We ran HSE06 on near-interface oxygen vacancy in a-Al2O3/a-In3GaZn2O8 (at a depth of 3.2 Å in amorphous Al2O3 from interface 1, 3-fold coordinated by Al) (remark: one site in one model; one charge is only metastable; not converged with the cell's size; a lower structure may be missing; this method missed its lab check; includes rebonding) and found that its vertical level above valence band of amorphous In3GaZn2O8 (charge +1 to +2) is 0.84 eV, its relaxation energy after the vertical transition (charge +1 to +2) is 3.59 eV and its mass-weighted displacement ΔQ between the charge states (+2/+1) is 14.4 amu^½ Å.
We ran HSE06 on oxygen interstitial close to the amorphous HfO2/amorphous In3GaZn2O8 interface (0.4 Å into the amorphous In3GaZn2O8 from interface 1, bonded to 1 Hf + 1 O + 2 Zn at charge 0, bonded to 2 In + 2 Zn at charge -2) (remark: one site in one model; a metastable level; not converged with the cell's size; this method missed its lab check; includes rebonding) and found that its vertical level above valence band of amorphous In3GaZn2O8 (charge -1 to -2) is 2.72 eV, its relaxation energy after the vertical transition (charge -1 to -2) is 1.71 eV, its vertical level above valence band of amorphous In3GaZn2O8 (charge -2 to -1) is -0.11 eV, its relaxation energy after the vertical transition (charge -2 to -1) is 1.12 eV and its mass-weighted displacement ΔQ between the charge states (-1/-2) is 8.4 amu^½ Å.